First-principles data

Ti impurity at the bcc-Mo Σ13(431)[-111] STGB, one segregated atom for every 1.01 nm² of boundary by r²SCAN (remark: only its sign was checked against measurements) → Rice-Wang change in the work of separation per solute atom (negative if embrittling) (solute at its most stable site on either fracture surface) -0.07 eV, change in the work of separation per area (solute at its most stable site on either fracture surface) -0.01 J/m²